Simulation summary

Compound & Space group & Case & Theory & Remark & Electron effective mass [m_e] & measured \\
\hline
Hf2PtS5Se & - & 2D slab & DFT (PBE) & - & 1.33 & - \\
CsLiPb2Cl6 & P4/mmm, #123 & 1.5 GPa & DFT-LDA & - & 0.41 & - \\
CdGeSi2O7 & C2, #5 & - & revPBE & - & 0.36 & - \\
LuNbO4 & P-4m2, #115 & 16 GPa & DFT (PBEsol) & doubtful & 0.54 & - \\
SnGeO4 & Pmn21, #31 & uniaxial strain ε = +2% along [100] & DFT (PBEsol) & - & 0.18 & - \\
Hf2TiSiO8 & I-4m2, #119 & - & RPBE & - & 1.70 & - \\
HfTi3O8 & Cmmm, #65 & biaxially strained by +0.75% in the (010) plane & GFN1-xTB (tight binding) & doubtful & 1.43 & - \\
CuGaO2 & R-3m, #166 & in the CuAlO2 lattice & SCAN & - & 0.52 & - \\
ZrSiC2 & P63mc, #186 & - & DFT (PBEsol) & - & 0.47 & - \\
w-BN & P63mc, #186 & biaxially strained by +1.6% in the (11-20) plane & DFT (PBEsol) & - & 0.42 & - \\
α-LiFeO2-type LiInO2 & - & biaxially strained by +1.5% in the (001) plane & PBEsol+D3(BJ) & - & 0.30 & - \\
AlGa3P4 & P-43m, #215 & +2.4% (001) biaxial strain, out-of-plane dimension fixed & DFT (PBE) & - & 0.11 & - \\
PbSiO3 & Pm-3m, #221 & biaxially strained by +0.8% in the (111) plane & PBE+SOC & - & 0.27 & - \\
arsenopyrite FeAsS & - & +2% (100) biaxial strain, out-of-plane dimension fixed & DFT-LDA & doubtful & 0.94 & - \\
MgV2O6 & C2/m, #12 & - & DFT-LDA & - & 2.60 & - \\
BiSeCl & Pnma, #62 & - & GLLB-SC & - & 0.39 & - \\
beta-Si3N4 & - & biaxially strained by +1% in the (10-10) plane & GFN1-xTB (tight binding) & - & 1.30 & Si3N4 (amorphous): electron mass 0.5 m_e (film, approximate value) \\
HfPtS4 & P3m1 & - & LDA+SOC & - & 0.54 & - \\
PbTa2O6 & R3, #146 & - & DFT (PBEsol) & - & 1.06 & - \\
ZrSi7C8 & Pm, #6 & - & r2SCAN meta-GGA & - & 0.46 & - \\
AlB5N6 & Cm, #8 & biaxially strained by +0.8% in the (001) plane & GFN1-xTB (tight binding) & doubtful & 1.80 & - \\
GaP & R-3m, #166 & - & revPBE+D3(BJ) & - & 0.28 & GaP (zincblende, F-43m): electron mass 0.35 m_e (X minimum) \\
Ag3SnP7 & P21/m, #11 & biaxially strained by +1% in the (001) plane & DFT (PBEsol) & - & 0.33 & - \\
Pb3Sn2S2Se3 & R3m, #160 & - & DFT (PBE) & - & 0.21 & - \\